Simulation summary

Compound  Symmetry  Method  Electron-phonon resistivity at 300 K [μΩ cm]
Ca2YbGa2H2  I4/mmm  PBEsol  38.6